Computed values

- hexagonal TiNbSnC (space group No. 187): r2SCAN phonon resistivity ρph perpendicular to c at T = 300 K 24.45 μΩ cm, e-ph resistivity at 300 K (I ∥ c) 78.98 μΩ cm, electron-phonon coupling parameter 0.710, electronic mean free path ℓ at 300 K 4.423 nm
- hexagonal CaInGe (space group No. 194): LDA electronic DOS in a window of about ±0.2 eV centered on the Fermi energy 0.413 states/eV per atom
- tetragonal SrGaP (space group No. 129): HSE06 volume per atom 27.4 Å³ per atom
- hexagonal PdNi5 (space group No. 187): PBEsol net magnetization 0.60 Bohr magnetons per atom